an extra Mo atom in amorphous GeS2, charge +3, Fermi level at mid-gap, mean over cells' lowest sites
functional: HSE06 on r2SCAN geometries
remark: not checked against measurements; a learned potential made the glass; the guest binds to a flaw of the glass in some cells; this method may prefer other sites
solution energy (against a free Mo atom): -2.94 eV

anatase TiO2 (I41/amd), N on O's site next to N on O's site, charge +4, C2 symmetry, local vibrational mode: the only one, mainly a stretch of N-N
functional: r2SCAN meta-GGA
share of the mode's kinetic energy (on one of the defect's two N): 0.50
share of the mode's kinetic energy (on the other of the defect's two N): 0.50
angle of the motion from the c axis (for the other of the defect's two N): 85 degrees

gas-phase Sc(N(CH3)2)3 + H -> Sc(CH3NCH2)(N(CH3)2)2 + H2
functional: PBE0-D3(BJ)//ωB97X-D3(BJ)
remark: the same calculation in ωB97M-V missed its lab check on activation energies
activation enthalpy at 298 K (from separated reactants, doublet path): -42.8 kJ/mol

OH-terminated α-cristobalite SiO2(101) with 4.9 OH nm⁻² as single silanols, reaction Ge-O-H* + SiCl4 → Ge-O-SiCl3* + HCl (next cycle's ligand exchange; following O-H* + GeCl4 → O-GeCl3* + HCl and then O-GeCl3* + H2O → O-GeCl2(OH)* + HCl and then O-GeCl2(OH)* + H2O → O-GeCl(OH)2* + HCl and then O-GeCl(OH)2* + H2O → O-Ge(OH)3* + HCl; the grafted Ge is bonded to one O of the surface), in-plane supercell area of 1.63 nm²
functional: r2SCAN+rVV10
remark: not checked against measurements
adsorption energy before reaction (negative if bound): -0.47 eV
reaction energy (from the separated reactants to the separated products): -0.42 eV
reaction energy (from the separated reactants to the separated products, at the best site found): -0.57 eV
reaction energy (from the separated reactants to the adsorbed products, before desorption): -0.74 eV
desorption energy of the gaseous product: 0.31 eV

4H-SiC substrate with its polar faces covered by nitrided SiO2, Si atom (bonded to 1 H at 1.48 Å and 3 C at 1.87 to 1.88 Å; bonded to the added H; 0.8 Å into the 4H-SiC from the interface at the Si face (0001) of 4H-SiC) at interstitial H (charge -1; 0.7 Å into the amorphous SiO2 from the interface at the Si face (0001) of 4H-SiC) in a stack
functional: PBEsol ΔSCF on HSE06 geometries
remark: atoms' shifts narrowly missed their lab check; one small model of the interface; the frozen core made Si's shifts 12% too large in test molecules
core-level Si 2p binding-energy shift (relative to the same atom without the defect): -0.61 eV
initial-state part of the Si 2p shift (relative to the same atom without the defect): -0.82 eV
final-state (screening) part of the Si 2p shift (relative to the same atom without the defect): 0.21 eV

gaseous FeCp2, name: bis(cyclopentadienyl)iron
functional: binary-encounter-Bethe (BEB) theory on G0W0 levels//ωB97X-D3(BJ)
remark: not checked against measurements
total electron-impact ionization cross section at 50 eV: 27.6 Å²
total electron-impact ionization cross section at 70 eV: 29.1 Å²
total electron-impact ionization cross section at 100 eV: 28.5 Å²
total electron-impact ionization cross section at 200 eV: 23.1 Å²
total electron-impact ionization cross section at 500 eV: 13.9 Å²
total electron-impact ionization cross section at 1000 eV: 8.56 Å²

baddeleyite-type hafnium oxide, Ba_Hf-C_O associate, O site (3 × Hf, 2.04–2.14 Å), q = +2
functional: r2SCAN meta-GGA
remark: such values missed their lab check
initial-state O 1s binding-energy shift from the perfect crystal (one atom 2.9 Å from the defect's centre): 3.12 eV
initial-state O 1s binding-energy shift from the perfect crystal (one atom 3.0 Å from the defect's centre): -0.12 eV
initial-state O 1s binding-energy shift from the perfect crystal (one atom 3.4 Å from the defect's centre): 0.73 eV
initial-state O 1s binding-energy shift from the perfect crystal (one atom 3.5 Å from the defect's centre): -0.39 eV
initial-state O 1s binding-energy shift from the perfect crystal (one atom 3.6 Å from the defect's centre): 0.59 eV
initial-state O 1s binding-energy shift from the perfect crystal (one atom 4.0 Å from the defect's centre): 0.76 eV

a-In–Ga–Zn–O with cation ratio In:Ga:Zn = 3:2:1, O atom (bonded to 2 In, 1 Ga and 1 Zn; 2.15 Å from the defect) at an O vacancy (charge 0; the missing O was bonded to 1 In, 1 Ga and 1 Zn; nearest metals Zn at 2.1 Å, In at 2.3 Å, Ga at 2.5 Å, Ga at 2.6 Å and Zn at 3.2 Å)
functional: HSE06 on r2SCAN geometries
remark: such values missed their lab check; a learned potential made the glass
quadrupole coupling C_Q of ¹⁷O: 1.96 MHz

alpha-alumina, vanadium-on-Al substitution, most stable geometry for each charge state
functional: HSE06 hybrid DFT
remark: the supercell may bias an open shell's anisotropy; not checked against measurements
lowest principal value of the elastic dipole (positive if it expands the crystal) (charge +1, Fermi level at the valence band top): 0.5 eV
middle principal value of the elastic dipole (positive if it expands the crystal) (charge +1, Fermi level at the valence band top): 3.3 eV
highest principal value of the elastic dipole (positive if it expands the crystal) (charge +1, Fermi level at the valence band top): 10.3 eV

Pt thermal ALD on Pt(111) with PtF6 as the precursor and SiH4 as the co-reactant, doses: 10 Pa for 2 s then 100 Pa for 10 s, with 5 s purges
functional: a mean-field microkinetic model on RPBE//rev-vdW-DF2 (worse than guessing on published processes)
remark: this model missed its lab check; some by-products' volatility is assumed; saturation is unsure, as dense layers rebuild the surface; no growth of Pt; that may be false, as this functional puts deposition too far uphill
net Pt growth per cycle (100 °C): -0.013 atoms/nm²

ScF3(100) slab at its fivefold-coordinated site, reaction Sc* + 3 F* + 3 Ga(NMe2)3(g) → Sc vacancy + Sc(NMe2)3(g) + 3 GaF(NMe2)2(g) at a top Sc atom (originally bonded to 5 F), surface area of 1.62 nm² per cell
functional: r2SCAN+rVV10
remark: this method missed its lab check on which materials etch; includes a rearrangement of the surface; the vacancy's form may be peculiar to r2SCAN+rVV10
overall reaction energy per atom removed: 7.31 eV

uncovered (0001) face of ruthenium, band of the bend of CH bonded to two C and Ru (mixed with the C-C stretch of CH bonded to two C and Ru; the 4th highest in wavenumber of 6 such; one mode per cell) at the reacting site before the step C5H5* → C5H4* + H* (earlier: Cp is adsorbed alone), in-plane cell area of 1.0 nm²
functional: r2SCAN+rVV10
remark: such values missed their lab check in r2SCAN+rVV10
harmonic wavenumber: 962 cm-1
harmonic wavenumber with D in place of H: 749 cm-1